Calculated properties

Q: What does rev-vdW-DF2 give for dissociation of adsorbed N<sub>2</sub>H<sub>4</sub> into 2 adsorbed NH<sub>2</sub> on Ru(0001) at a F precoverage of 11.8 nm⁻² (1.02 nm² cell) (remark: this method missed its lab check on clean surfaces' barriers; any barrier to entering the layer is left out)?
A: The energy of the transition state relative to the gas-phase reactant is -1.49 eV.

Task: estimate the RPBE//rev-vdW-DF2 result for the Ni(CH<sub>2</sub>CHCH<sub>2</sub>)(CH<sub>2</sub>CCH<sub>2</sub>)–H bond-breaking step Ni(CH<sub>2</sub>CHCH<sub>2</sub>)<sub>2</sub>* → Ni(CH<sub>2</sub>CHCH<sub>2</sub>)(CH<sub>2</sub>CCH<sub>2</sub>)* + H* on Ni-terminated δ-Ni<sub>2</sub>Si(100) (b < a < c) with 5.7 Cl nm⁻² preadsorbed (1.05 nm² cell) (remark: the layer rearranges into a higher form than its reference, and a lower one may exist; DFT didn't follow the whole path).
Answer: energy of the transition state relative to the gas-phase reactant 1.80 eV

Q: What does rev-vdW-DF2 give for H abstraction from H<sub>2</sub>O<sub>2</sub>* forming OOH* and H* on Ir(111) functionalized with 3.1 acac per nm² (1.61 nm² cell, acac: acetylacetonate) (remark: this method missed its lab check on clean surfaces' barriers; the layer has a lower arrangement that the search missed; the search may have missed a lower arrangement of the layer; any barrier to entering the layer is left out)?
A: The energy of the transition state relative to the gas-phase reactant is 0.04 eV.

Task: estimate the RPBE//rev-vdW-DF2 result for the reaction Ni(EtCp)2* → Ni(cyclo[C(CHCH3)CHCHCHCH])(EtCp)* + H* on Ni/Si-terminated NiSi(111) precovered with 2.6 N(CH3)2 per nm² (1.54 nm² cell) (remark: any barrier to entering the layer is left out).
Answer: energy of the transition state relative to the gas-phase reactant 1.72 eV

Task: estimate the r²SCAN+rVV10//rev-vdW-DF2 result for the reaction IrF<sub>6</sub>* → IrF<sub>5</sub>* + F* on Si-terminated IrSi(011) (axes b < a < c) precovered with 7.6 Cl per nm² (1.57 nm² cell) (remark: the same calculation in rev-vdW-DF2 missed its lab check on clean surfaces' barriers; the barrier may be too high, as the path starts above the reactants' lowest state; the layer rearranges into a higher form than its reference, and a lower one may exist; any barrier to entering the layer is left out; the saddle is mainly another motion than the bond's breaking).
Answer: energy of the transition state relative to the gas-phase reactant -2.44 eV

Task: estimate the rev-vdW-DF2 result for the reaction Ni(iPr-amd)2* → Ni(CH<sub>3</sub>CH(CH<sub>2</sub>)NC(CH<sub>3</sub>)NCH(CH<sub>3</sub>)CH<sub>3</sub>)(iPr-amd)* + H* on Al/Ni-terminated NiAl(110) precovered with 2.4 CH<sub>3</sub> per nm² (1.64 nm² cell, iPr-amd: N,N'-diisopropylacetamidinate) (remark: this method missed its lab check on clean surfaces' barriers; any barrier to entering the layer is left out; DFT didn't follow the whole path).
Answer: energy of the transition state relative to the gas-phase reactant -1.39 eV

Q: What does r²SCAN+rVV10//rev-vdW-DF2 give for IrCl(CO)<sub>3</sub>(ad) → Ir(CO)<sub>3</sub>(ad) + Cl(ad) on Al/Ir-terminated IrAl(110) precovered with 15.6 × 10¹⁴ Ir atoms/cm² (1.02 nm² cell) (remark: the same calculation in rev-vdW-DF2 missed its lab check on clean surfaces' barriers)?
A: The energy of the transition state relative to the gas-phase reactant is -4.49 eV.

Task: estimate the optB88-vdW//rev-vdW-DF2 result for Al(CH<sub>3</sub>)<sub>3</sub>* → Al(CH<sub>3</sub>)<sub>2</sub>* + CH<sub>3</sub>* on Rh(211) precovered with 5.6 Cl atoms/nm² (1.07 nm² cell) (remark: the same calculation in rev-vdW-DF2 missed its lab check on clean surfaces' barriers; the saddle has no imaginary mode on a rigid slab; the layer rearranges into a higher form than its reference, and a lower one may exist).
Answer: energy of the transition state relative to the gas-phase reactant -1.58 eV